Computed values

Sn₃S₂Te₄ (space group P3m1, No. 156) was studied in SevenNet-l3i5 (machine-learned potential) (remark: doubtful: it includes the strain energy of another functional's geometry), where its energy of formation equals -0.14 eV per atom.

ZnPbHg₆Se₈ (space group Pm, No. 6) was studied in PBEsol, where its energy of formation equals -0.24 eV per atom.

CO₂ (space group Pa3̄, No. 205) was studied in LDA (remark: doubtful: it includes the strain energy of another functional's geometry), where its energy of formation equals -1.42 eV per atom.

AgNaIn₂S₄ (space group I4̄2m, No. 121) was studied in SCAN (remark: doubtful: it includes the strain energy of another functional's geometry), where its energy of formation equals -0.81 eV per atom.

Within PET-OMAD-S (machine-learned potential), Sn3Pb2Si (space group P3m1) is found to have an energy of formation of 0.21 eV per atom.

An ultrathin sheet of WTiSeS₃ was studied in SOGGA, where its energy of formation equals -0.91 eV per atom.

When GaSe (phase not stated) is measured, the formation enthalpy is -38 kcal/mol (298 K). GaSe (space group F-43m) was studied in r2SCAN+D3(BJ), where its energy of formation equals -0.18 eV per atom.

BAl₂N₂As (space group P3m1, No. 156) was studied in RPA@r2SCAN, where its energy of formation equals -0.98 eV per atom.

K2CaH4 (space group I4/mmm) was studied in PET-MAD-S 1.6+D3(BJ) (machine-learned potential), where its energy of formation equals -0.43 eV per atom.

Within HSE06, In₆N₂P₃Sb (space group Pm, No. 6) (remark: doubtful: it includes the strain energy of another functional's geometry) is found to have an energy of formation of -0.01 eV per atom.

Within PBEsol, PbCdSnSe₃ (space group Imm2, No. 44) is found to have an energy of formation of -0.47 eV per atom.

InAlPAs (space group Cm, No. 8) was studied in r2SCAN, where its energy of formation equals -0.51 eV per atom.

RbBrF₂ (space group R3̄m, No. 166) was studied in RPA@r2SCAN (remark: doubtful: it includes the strain energy of another functional's geometry), where its energy of formation equals -1.86 eV per atom.

NaCa₂BiO₅ (space group Immm, No. 71) was studied in HSE06, where its energy of formation equals -1.87 eV per atom.

HfSn2SiO8 (space group Pmmm) was studied in PBEsol, where its energy of formation equals -2.34 eV per atom.

CeAu₂Ga₂ (space group I4/mmm, No. 139) was studied in PET-OMat-S (machine-learned potential), where its energy of formation equals -0.58 eV per atom.